DFT results

Crystal & Space group & Theory & Remark & Magnetic moment [μB per atom] \\
\hline
Na2InIrS4 & R-3m & r²SCAN & - & 0.0 \\
triclinic Dy4Mg2ZrGeO12 & P-1 & r²SCAN & 4f moments left out & 0.0 \\
orthorhombic Sc3NbB6 & Amm2 & r²SCAN & - & 0.0 \\
rhombohedral Bi2SnS4 & R-3m & r2SCAN+rVV10 & - & 0.0 \\
trigonal La3RhAu5In3 & P3m1 & r²SCAN & - & 0.0 \\
Na2PbNiO4 & Pbcm & r2SCAN+U & - & 0.0 \\
ZnBeS2 & I-42d & HSE06 & - & 0.0 \\
ScHfIr4BeAl & P4/mmm & PBEsol & - & 0.0 \\